{"compound": "Ga2SnS", "space_group": "I-42d", "system": "(110) surface", "method": "r2SCAN meta-GGA", "ionization potential [eV]": 4.79}
{"compound": "CuInMgTe3(010) surface", "space_group": "Cm", "method": "r2SCAN+rVV10", "ionization potential [eV]": 5.07}
{"compound": "GaO4Sb(010) surface", "space_group": "Cmmm", "method": "r2SCAN meta-GGA", "ionization potential [eV]": 8.11}
{"compound": "Ga2Se5(20-1) surface", "space_group": "C2", "method": "r2SCAN+rVV10", "ionization potential [eV]": 5.46}
{"compound": "rock-salt PbPo(100) surface", "method": "r2SCAN+rVV10", "ionization potential [eV]": 4.61}
{"compound": "Rb2Ba6Sb5HO", "space_group": "I4/mcm", "system": "(001) surface", "method": "r2SCAN meta-GGA", "ionization potential [eV]": 2.00}
{"compound": "BeMgSe2(110) surface", "space_group": "Pna2_1", "method": "r2SCAN meta-GGA", "ionization potential [eV]": 6.63}
{"compound": "MgZnSnO4", "space_group": "P4122", "system": "(001) surface", "method": "r2SCAN meta-GGA", "ionization potential [eV]": 6.34}
{"compound": "CsScO2", "space_group": "Fd-3m", "system": "(111) surface", "method": "r2SCAN meta-GGA", "ionization potential [eV]": 3.31}
{"compound": "dolomite-type B2BaO6Ti(10-14) surface", "method": "r2SCAN meta-GGA", "ionization potential [eV]": 6.15}
{"compound": "pseudowollastonite-type O3SiSr(10-1) surface", "method": "r2SCAN+rVV10", "ionization potential [eV]": 6.50}
{"compound": "beta-CdP2", "space_group": "P43212", "system": "(001) surface", "method": "r2SCAN meta-GGA", "ionization potential [eV]": 4.83}
{"compound": "Cd4S5Zn(11-20) surface", "space_group": "R3m", "method": "r2SCAN meta-GGA", "ionization potential [eV]": 6.23}
{"compound": "Mo2O6Ta(110) surface", "space_group": "P4_2nm", "method": "r2SCAN+U+rVV10", "ionization potential [eV]": 5.63}
{"compound": "InKO2(10-14) surface", "space_group": "R-3m", "method": "r2SCAN+rVV10", "ionization potential [eV]": 4.56}
{"compound": "Ca3Al3N5", "space_group": "P-1", "system": "(10-1) surface", "method": "r2SCAN+rVV10", "ionization potential [eV]": 3.34}
{"compound": "BaS3Sn(011) surface", "space_group": "Pnma", "method": "r2SCAN meta-GGA", "ionization potential [eV]": 5.63}
{"compound": "AgZnInTe3", "space_group": "C2221", "system": "(310) surface", "method": "r2SCAN meta-GGA", "ionization potential [eV]": 5.33}
{"compound": "Li2Mn2O7Si2(100) surface", "space_group": "Ama2", "method": "r2SCAN+U", "ionization potential [eV]": 4.85}
{"compound": "Al2MoO6(110) surface", "space_group": "P4_2/mnm", "method": "r2SCAN+rVV10", "ionization potential [eV]": 7.51}
{"compound": "Ac5Ir2O12", "space_group": "C2/m", "system": "(001) surface", "method": "r2SCAN meta-GGA", "ionization potential [eV]": 5.10}
{"compound": "AgBHg2S4(001) surface", "space_group": "I-42m", "method": "r2SCAN meta-GGA", "ionization potential [eV]": 5.20}
{"compound": "Ag2SSe2Sn(100) surface", "space_group": "Cmc2_1", "method": "r2SCAN meta-GGA", "ionization potential [eV]": 5.56}
{"compound": "As6BiK3Se12(0001) surface", "space_group": "P-3", "method": "r2SCAN meta-GGA", "ionization potential [eV]": 4.60}
{"compound": "As4Mg(103) surface", "space_group": "P4_12_12", "method": "r2SCAN+rVV10", "ionization potential [eV]": 5.08}
{"compound": "CdGeO3(010) surface", "space_group": "C2/c", "method": "r2SCAN meta-GGA", "ionization potential [eV]": 7.10}
{"compound": "AlErO3(121) surface", "space_group": "Pnma", "method": "r2SCAN meta-GGA", "remark": "4f levels left out", "ionization potential [eV]": 6.69}
{"compound": "GeO5PV(100) surface", "space_group": "Pna2_1", "method": "r2SCAN meta-GGA", "ionization potential [eV]": 4.36}
{"compound": "Hg3S2Se(010) surface", "space_group": "Cc", "method": "r2SCAN+rVV10", "ionization potential [eV]": 5.65}
{"compound": "Ag2MgSiSe3S", "space_group": "Pc", "system": "(010) surface", "method": "r2SCAN meta-GGA", "ionization potential [eV]": 5.82}
{"compound": "Cu2ZnO4", "space_group": "I41/amd", "system": "(001) surface", "method": "r2SCAN+U+rVV10", "ionization potential [eV]": 6.61}
{"compound": "LaS3Sb(100) surface", "space_group": "P2_1/c", "method": "r2SCAN meta-GGA", "ionization potential [eV]": 5.20}